First-principles data

DFT-r2SCAN predicts that Ca$_{2}$Au$_{4}$ZnGe$_{3}$ (P$\bar{4}$m2) has an interband ε2 (0.5 eV) of 69, an interband ε2 (0.75 eV) of 43, an interband ε2 (1 eV) of 21, an interband ε2 (1.25 eV) of 18, an interband ε2 (1.5 eV) of 17 and an interband ε2 (2 eV) of 14.
DFT-r2SCAN predicts that Ti10Ga3Sb3 (P-62m) has an interband ε2 (0.5 eV) of 48, an interband ε2 (0.75 eV) of 35, an interband ε2 (1 eV) of 32, an interband ε2 (1.25 eV) of 33, an interband ε2 (1.5 eV) of 30 and an interband ε2 (2 eV) of 21.
DFT-r2SCAN gives BaNiGa (P2$_{1}$3) an interband ε2 (3 eV) of 9.2 and an interband ε2 (5 eV) of 4.4.
DFT-r2SCAN predicts that Sc$_{5}$Pd$_{4}$Pt (P4/mmm) has an interband ε2 (3 eV) of 3.8 and an interband ε2 (5 eV) of 15.
DFT-r2SCAN predicts that PaFeAsN (P4/nmm) has an interband ε2 (0.5 eV) of 13, an interband ε2 (0.75 eV) of 15, an interband ε2 (1 eV) of 20, an interband ε2 (1.25 eV) of 26, an interband ε2 (1.5 eV) of 24 and an interband ε2 (2 eV) of 16.
DFT-r2SCAN predicts that GdPd$_{2}$Ge$_{2}$ (I4/mmm) has an interband ε2 (0.5 eV) of 44, an interband ε2 (0.75 eV) of 38, an interband ε2 (1 eV) of 24, an interband ε2 (1.25 eV) of 17, an interband ε2 (1.5 eV) of 15 and an interband ε2 (2 eV) of 8.9.
r²SCAN+rVV10 gives Ga$_{2}$GeBi (I$\bar{4}$2d) an interband ε2 (0.5 eV) of 7.4, an interband ε2 (0.75 eV) of 3.6, an interband ε2 (1 eV) of 3.4, an interband ε2 (1.25 eV) of 5.9, an interband ε2 (1.5 eV) of 8.2 and an interband ε2 (2 eV) of 8.5.
DFT-r2SCAN predicts that Ta$_{4}$RuC$_{2}$ (Cmcm) has an interband ε2 (3 eV) of 17 and an interband ε2 (5 eV) of 14.